Crystal & Case & Theory & Remark & Silicon doping energy ΔE for film + SiO2 (α-cristobalite) → doped film + HfO$_2$ (monoclinic) [eV per Si] \\
\hline
unsupported 6-cation-layer (111) slab cleaved from ferroelectric o-Hf$_{0.5}$Zr$_{0.5}$O$_2$ (Pca21) & polar axis c, Hf and Zr in alternate planes, with 1 × (OH⁻ added on the positive face and H⁺ added on the negative face), doped with 1 Si for Hf per 45 Å² cell, dopants in the middle layers & one-shot HSE06 on r2SCAN+rVV10 orbitals and geometries & not checked against measurements & 2.306 \\